Q: What does rev-vdW-DF2 give for the band of the antisymmetric deformation of CH3 bonded to Si (4 modes per cell) at the reacting site after the step O-H* + SiMe3(NC4H8) → O-SiMe2(NC4H8)* + CH4 on amorphous SiO2 with 4.1 OH per nm² (1.5 nm² cell) (remark: not checked against measurements; one small patch, and a learned potential made the glass; the product may have lower forms)?
A: The infrared intensity (per cell, field normal to the surface) is 7.9 km/mol.